Simulation summary

HSE06 on r2SCAN geometries run on amorphous InGaZnO4 of low density (4.75 g/cm³), Zn atom (bonded to 4 O; 2.85 Å from the defect) at an O vacancy (charge +2; the missing O was bonded to 2 In and 1 Ga; nearest metals In at 2.2 Å, Ga at 2.3 Å, Zn at 2.8 Å and In at 3.3 Å) (remark: such values missed their lab check; a learned potential made the glass; includes a lasting rearrangement of the glass) finished: quadrupole coupling C_Q of ⁶⁷Zn = 31.1 MHz
optB88-vdW//rev-vdW-DF2 run on Co(CO)₃(NO)/CoSi₂(111) (Si-terminated) (remark: the same calculation in rev-vdW-DF2 missed its lab check on binding energies) finished: harmonic free energy of adsorption at 10 Pa (200 °C) = 0.76 eV, harmonic free energy of adsorption at 10 Pa (300 °C) = 1.01 eV, harmonic free energy of adsorption at 10 Pa (400 °C) = 1.26 eV
r2SCAN + a Boltzmann size-effect model run on AuCu3-type ScPd₃, orientation-averaged, single crystal, diffuse surface scattering (p = 0) (remark: not checked against measurements; its bulk resistivity comes from a calculation that missed its lab check) finished: square-wire resistivity at 295 K (5 nm wide) = 39.4 μΩ cm, square-wire resistivity at 295 K (10 nm wide) = 25.9 μΩ cm, square-wire resistivity at 295 K (20 nm wide) = 18.7 μΩ cm, square-wire resistivity at 295 K (50 nm wide) = 14.1 μΩ cm
rev-vdW-DF2 run on CH₃N(CH)CH₃ on the Al/Co-terminated (110) surface of CoAl (remark: some starts fell apart, so it may be short-lived) finished: shortest bond from adsorbate C to surface Co = 1.97 Å, shortest bond from adsorbate C to surface Al = 2.31 Å, shortest bond from adsorbate N to surface Al = 2.04 Å, longest C-N bond length within the adsorbate = 1.51 Å
r²SCAN run on F on O's site in amorphous In-Ga-Zn oxide (In:Ga:Zn = 2:1:1), mean over sites, Fermi level at the conduction band minimum, against ½F2 and ½O2 (remark: a learned potential made the glass; not checked against measurements; the sites that gave a value needn't be typical; some sites trap no further electrons; some of its traps are shallow in r2SCAN, and may ionise in a larger cell) finished: formation energy (charge -1) = 0.87 eV
harmonic transition-state theory on RPBE//rev-vdW-DF2 run on reaction acac* → CH3C(CH)O* + CH3CO* on Ir(211), acac: acetylacetonate finished: log10 of the forward rate constant in s⁻¹ (200 °C) = 6.5, log10 of the forward rate constant in s⁻¹ (300 °C) = 7.6, log10 of the forward rate constant in s⁻¹ (400 °C) = 8.5, log10 of the backward rate constant in s⁻¹ (300 °C, per site at unit coverages) = -0.1
harmonic transition-state theory on rev-vdW-DF2 run on Cl atom transfer from adsorbed SiClCH₃ to the Si-terminated C54-TiSi₂(111) surface, leaving SiCH₃* (remark: this method missed its lab check on barriers) finished: log10 of the forward rate constant in s⁻¹ (200 °C) = 8.2, log10 of the forward rate constant in s⁻¹ (300 °C) = 9.0, log10 of the forward rate constant in s⁻¹ (400 °C) = 9.6, log10 of the backward rate constant in s⁻¹ (300 °C, per site at unit coverages) = 9.7
r2SCAN ΔSCF on r2SCAN+rVV10 geometries run on a-SiO₂ (4.1 OH/nm²), C atom (in a molecule with no bond to the surface; bonded to 3 H and Si; one of 6 alike) of intact adsorbed SiMe3(NHSiMe3), adsorption density 0.69 nm⁻² (remark: not checked against measurements; one small patch, and a learned potential made the glass; the surface is metastable, as it has a lower form) finished: core-level C 1s binding-energy shift (relative to C bonded to 3 H and Si in gaseous SiMe3(NHSiMe3)) = -0.29 eV, initial-state part of the C 1s shift (relative to C bonded to 3 H and Si in gaseous SiMe3(NHSiMe3)) = 0.26 eV, final-state (screening) part of the C 1s shift (relative to C bonded to 3 H and Si in gaseous SiMe3(NHSiMe3)) = -0.55 eV
LDA run on parallel bilayer of CdBr2 on InSe in AbbA AbC stacking, atomic planes listed from the bottom, A/B/C for anions, layers strained to share one in-plane unit cell (remark: not checked against measurements) finished: energy relative to AbbA BcA stacking = 60.88 meV per unit cell, interlayer spacing between the facing atomic planes = 3.718 Å, electrostatic potential step (vacuum above minus below) = 28.7 mV
PBE0-D3(BJ)//ωB97X-D3(BJ) run on gas-phase dissociative ionization e⁻ + GaF3(SMe2) → GaF3 + Me2S⁺ + 2 e⁻ (remark: not checked against measurements) finished: thermochemical threshold energy at 0 K = 9.80 eV
optB88-vdW//rev-vdW-DF2 run on H₂O(ads) → OH(ads) + H(ads) on Ru(0001) at an O precoverage of 11.8 nm⁻², 1.02 nm² of surface per periodic cell (remark: the same calculation in rev-vdW-DF2 missed its lab check on clean surfaces' barriers) finished: reverse activation barrier from the separately adsorbed products = 0.53 eV, energy of the transition state relative to the gas-phase reactant = 0.43 eV, energy of the transition state less that on the clean surface, both relative to the gas = 0.20 eV
PBE0-D3(BJ) run on gaseous GaCl2(OPh) finished: Ga-Cl distance (centre to ligand) = 2.099 Å, Ga-O distance (centre to ligand) = 1.763 Å, intrinsic atomic orbital charge on the central Ga = 0.99 e, Bader charge on the central Ga = 1.71 e
harmonic transition-state theory on RPBE//rev-vdW-DF2 run on breakdown of CH₃C already adsorbed on Si-terminated Mo₅Si₃(110) into CH₃* and adsorbed C finished: log10 of the forward rate constant in s⁻¹ (200 °C) = -13.9, log10 of the forward rate constant in s⁻¹ (300 °C) = -9.1, log10 of the forward rate constant in s⁻¹ (400 °C) = -5.8, log10 of the backward rate constant in s⁻¹ (300 °C, per site at unit coverages) = -0.6
rev-vdW-DF2//r2SCAN+rVV10 run on bare TiN(100), reaction Mo(PhEt)2 → Mo(PhEt)* + PhEt* (Mo(PhEt)2 = bis(ethylbenzene)molybdenum) at a full inhibitor layer of 3-hexyne (bound by hexyne → C6H9* + ½ H2; 2.8 per nm²), less one molecule per cell,, 1.78 nm² cell (remark: not checked against measurements; from a constrained structure, not a true saddle; the inhibitors move aside, over an unknown barrier) finished: activation barrier (from the adsorbed state) = 1.82 eV
binary-encounter-Bethe (BEB) theory on Hartree-Fock orbitals with an ωB97M-V threshold run on gaseous MoCl4(NEtMe), name: tetrachloro(ethylmethylamido)molybdenum (remark: not checked against measurements; its ionization threshold is unsure; Hartree-Fock's electronic state may differ from DFT's) finished: total electron-impact ionization cross section at 10 eV = 0.130 Å², total electron-impact ionization cross section at 12 eV = 0.684 Å², total electron-impact ionization cross section at 15 eV = 3.25 Å², total electron-impact ionization cross section at 20 eV = 8.98 Å², total electron-impact ionization cross section at 30 eV = 17.2 Å², total electron-impact ionization cross section at 50 eV = 24.2 Å²
rev-vdW-DF2//r2SCAN+rVV10 run on clean W(110), reaction [C5H7O2]* + Mo(PhEt)2 → [C5H7O2]Mo(PhEt)* + PhEt (Mo(PhEt)2 = bis(ethylbenzene)molybdenum) at a full inhibitor layer of acetylacetone (enol) (bound by Hacac → C5H7O2* + ½ H2; 2.7 per nm²), cell footprint 1.48 nm² (remark: not checked against measurements; from a constrained structure, not a true saddle; the constraint may raise the top) finished: transition-state energy (relative to the separated reactants) = 3.04 eV, activation barrier (from the adsorbed state) = 3.69 eV
r²SCAN run on baddeleyite (zirconium dioxide), Zr vacancy defect, charge state -4 (remark: such values missed their lab check) finished: initial-state O 1s binding-energy shift from the perfect crystal (mean over 2 atoms 2.2 Å from the defect's centre) = -1.33 eV, initial-state O 1s binding-energy shift from the perfect crystal (mean over 2 atoms 2.4 Å from the defect's centre) = -1.23 eV, initial-state O 1s binding-energy shift from the perfect crystal (mean over 2 atoms 2.5 Å from the defect's centre, the lower in value of 2 sorts there) = -1.30 eV, initial-state O 1s binding-energy shift from the perfect crystal (one atom 2.5 Å from the defect's centre, the higher in value of 2 sorts there) = -1.11 eV, initial-state O 1s binding-energy shift from the perfect crystal (one atom 3.6 Å from the defect's centre) = -0.69 eV, initial-state O 1s binding-energy shift from the perfect crystal (one atom 3.8 Å from the defect's centre) = -0.59 eV
r²SCAN run on W(110)/a-SiO₂/W(110) MIM structure with 1.8 added oxygen atoms per nm², W atom (bonded to 1 Si at 2.36 Å and 10 W at 2.66 to 3.26 Å; in the electrode's outer plane) in a stack (remark: one small model of the interface; the stack has a lower, rebuilt form) finished: Bader charge of W (ground state) = -0.05 e
ωB97M-V//PBE0-D3(BJ) run on gas-phase reaction Mg(iBu)2 → Mg(iBu) + iBu (remark: not checked against measurements) finished: bond dissociation enthalpy at 298 K = 254.9 kJ/mol, Gibbs energy of reaction at 298 K and 1 bar = 199 kJ/mol, Gibbs energy of reaction at 500 K and 1 bar = 157 kJ/mol, Gibbs energy of reaction at 700 K and 1 bar = 115 kJ/mol
harmonic transition-state theory on rev-vdW-DF2 run on formation of cyclo[C(CH₂CH₂)CHCHCHCH]* and OH* from adsorbed ethylcyclopentadienyl and O* on Mo(110) (remark: this method missed its lab check on barriers) finished: log10 of the forward rate constant in s⁻¹ (200 °C, per site at unit coverages) = -0.6, log10 of the forward rate constant in s⁻¹ (300 °C, per site at unit coverages) = 1.6, log10 of the forward rate constant in s⁻¹ (400 °C, per site at unit coverages) = 3.2, log10 of the backward rate constant in s⁻¹ (300 °C, per site at unit coverages) = 7.1
r2SCAN-D4//ωB97X-D3(BJ) run on gas-phase dissociation InMe(OiPr) → In(OiPr) + CH3 (remark: not checked against measurements) finished: bond dissociation energy at 0 K = 0.65 eV
PBE0-D3(BJ)//ωB97X-D3(BJ) run on the gas-phase silylation Rh(acac)(cod) + Si2H6 → Rh(SiH3)(cod) + SiH3OC(CH3)(CHC(CH3)(O)), acac: acetylacetonate, cod: 1,5-cyclooctadiene (remark: not checked against measurements) finished: reaction enthalpy at 298 K = 105.7 kJ/mol
PBEsol ΔSCF on r2SCAN+rVV10 geometries run on adsorbate-free Ge(100) with buckled Ge-Ge dimers in a p(2×2) arrangement, C atom (in C9H24HfN3; bonded to 3 H and C; C-C 1.52 Å) of the adsorbed product of the step Hf(NEtMe)4 → Hf(NEtMe)3* + NEtMe*, adsorption density 0.78 nm⁻² (remark: its lab check passed, but had no case like this; the product may have lower forms) finished: core-level C 1s binding energy (from the vacuum level of the adsorbate-free surface, calibrated to one measured line) = 290.37 eV
PBE0-D3(BJ)/SMD//B3LYP-D4 with no outer waters run on aqueous conversion of [Cu(C6H4N3)(H2O)4]⁺ (square pyramidal, doublet, ligand bound by 1 ring N) to [Cu(C6H4N3)(H2O)5]⁺ (octahedral, doublet, ligand bound by 1 ring N), balanced by liquid water; ligand, in any protonation state: benzotriazole (remark: not checked against measurements) finished: standard Gibbs energy change at 25 °C = 4.0 kJ/mol
r²SCAN run on interstitial H in non-crystalline In-Zn oxide of metal ratio In:Zn = 1:1, simulation cell of 162 atoms, sample ID 7 (remark: a learned potential made the glass; not checked against measurements; the RPA puts such levels lower in energy; the trap may ionise in a larger cell) finished: transition level below conduction band (+1/-1, between each charge's most stable site) = -1.09 eV
scalar-relativistic LDA run on isolated neutral Fe–Rb atom pair, lowest-energy state found, zero impact parameter, as a function of c.m. collision energy (remark: not checked against measurements) finished: distance of closest approach (at 1 eV) = 1.876 Å, distance of closest approach (at 3 eV) = 1.715 Å, distance of closest approach (at 10 eV) = 1.488 Å, distance of closest approach (at 30 eV) = 1.268 Å, distance of closest approach (at 100 eV) = 1.014 Å, distance of closest approach (at 300 eV) = 0.799 Å
PBEsol ΔSCF on r2SCAN geometries run on alpha-aluminum oxide (space group R3̄c), defect pair of a C-for-Al substitution and a N-for-O substitution, charge -2, atom: Al with 5 O at 1.77 to 2.06 Å and 1 N at 2.10 Å, 2.1 Å from the defect (remark: such values missed their lab check, which had only other elements) finished: core-level Al 2p binding-energy shift (relative to the perfect crystal) = -0.65 eV
r2SCAN+rVV10 run on charge-compensated Al-doped tetragonal HfO₂ (P42/nmc) with Al on 6.25% of cation sites and vacancies on 1.56% of O sites, -2% biaxial strain relative to the polar phase's (111) plane, lowest-energy orientation for this phase, one Hf₃₀Al₂O₆₃ SQS cell (remark: the tetragonal cell is distorted, and is tetragonal only on average) finished: density = 10.186 g/cm³, effective polar phonon frequency = 275 cm-1
HSE06 run on C dangling bond (backed by three Si) with added F near the interface of nitrided SiO2 on the polar faces of 4H-SiC, 1.0 Å into the 4H-SiC from interface 2, the C face, (000-1), of 4H-SiC against nitrided SiO2 (remark: one site in one model) finished: net spin moment (charge state 0) = 0.00 μB, length of the F atom's shortest bond, to C (charge state 0) = 1.427 Å, intrinsic atomic orbital (IAO) charge of the F atom (charge state 0) = -0.31 e
PBEsol on HSE06 geometries run on Al-doped HfO2/SiO2 on Si(001), Si dangling bond (backed by three Si) (charge +1; 1.0 Å into the Si from the Si/SiO2 interface at the channel's lower face; nearest its centre are Si at 0.0 Å, Si at 2.3 Å and Si at 2.3 Å) in a stack (remark: atoms' shifts narrowly missed their lab check; one small model of the interface) finished: initial-state O 1s binding-energy shift caused by the defect (one atom 3.3 Å from the defect's centre) = 0.24 eV, initial-state Si 2p binding-energy shift caused by the defect (mean over 2 atoms 3.6 Å from the defect's centre) = 0.22 eV, initial-state Si 2p binding-energy shift caused by the defect (one atom 3.7 Å from the defect's centre) = 0.21 eV, initial-state O 1s binding-energy shift caused by the defect (one atom 3.8 Å from the defect's centre) = 0.10 eV, initial-state Si 2p binding-energy shift caused by the defect (one atom 3.9 Å from the defect's centre) = 0.28 eV, initial-state O 1s binding-energy shift caused by the defect (one atom 3.9 Å from the defect's centre) = 0.09 eV
harmonic transition-state theory on RPBE//rev-vdW-DF2 run on reaction Al(iPr-amd)Cl* → AlCl* + iPr-amd* on Al/Ni-terminated NiAl(110), iPr-amd: N,N'-diisopropylacetamidinate (remark: the saddle has no imaginary mode on a rigid slab; DFT didn't follow the whole path) finished: log10 of the forward rate constant in s⁻¹ (200 °C) = -6.9, log10 of the forward rate constant in s⁻¹ (300 °C) = -3.8, log10 of the forward rate constant in s⁻¹ (400 °C) = -1.6, log10 of the backward rate constant in s⁻¹ (300 °C, per site at unit coverages) = 5.3
ωB97X-D3(BJ) run on gas-phase protolysis Pt(MeCp)(CH3)3 + CH3OH → Pt(CH3O)(MeCp)(CH3)2 + CH4 finished: reaction entropy at 298 K and 1 bar = -43.5 J/(mol K), zero-point contribution to the reaction enthalpy = -2.6 kJ/mol